Pd6Au5In (space group Immm)
functional: r2SCAN
N(EF) including spin-orbit coupling: 0.30 per eV per atom

Pd₅YSb (space group P4/mmm)
functional: r2SCAN
N(EF) including spin-orbit coupling: 0.23 per eV per atom

MoCo2Pt (space group I-4m2)
functional: r2SCAN
N(EF) including spin-orbit coupling: 0.53 per eV per atom

Au₂Cs₂Si (space group C2/c)
functional: r2SCAN
N(EF) including spin-orbit coupling: 0.31 per eV per atom

Ir₆CrMo (space group P4/mmm)
functional: r2SCAN
N(EF) including spin-orbit coupling: 0.61 per eV per atom

MgLa₃Sr₃Te₈ (space group R-3m)
functional: r2SCAN+rVV10
N(EF) including spin-orbit coupling: 0.28 per eV per atom

Bi3As (space group Pmm2)
functional: r2SCAN+rVV10
N(EF) including spin-orbit coupling: 0.07 per eV per atom

Cu₃IrMg₄ (space group P4/mmm)
functional: r2SCAN
N(EF) including spin-orbit coupling: 0.37 per eV per atom
atomisation energy per atom including spin-orbit effects: 3.26 eV/atom

La6AuAs5 (space group C2/m)
functional: r2SCAN+rVV10
N(EF) including spin-orbit coupling: 0.43 per eV per atom

Pt₃Co₂Ti₄ (space group P-3m1)
functional: r2SCAN
N(EF) including spin-orbit coupling: 0.54 per eV per atom
atomisation energy per atom including spin-orbit effects: 5.49 eV/atom

HfTaAu (space group P4/nmm)
functional: r2SCAN
N(EF) including spin-orbit coupling: 0.75 per eV per atom

W2Mn3Si (space group P63/mmc)
functional: r2SCAN
N(EF) including spin-orbit coupling: 0.44 per eV per atom
atomisation energy per atom including spin-orbit effects: 5.06 eV/atom

Sc₁₀Si₃Sb₃ (space group P-62m)
functional: r2SCAN
N(EF) including spin-orbit coupling: 0.67 per eV per atom

Ba5Al2Sn5 (space group C2/m)
functional: r2SCAN
N(EF) including spin-orbit coupling: 0.40 per eV per atom

Hf₄PSe₅ (space group C2/m)
functional: r2SCAN
N(EF) including spin-orbit coupling: 0.29 per eV per atom

Pt₄Y₃Ge₂ (space group C2/m)
functional: r2SCAN
N(EF) including spin-orbit coupling: 0.42 per eV per atom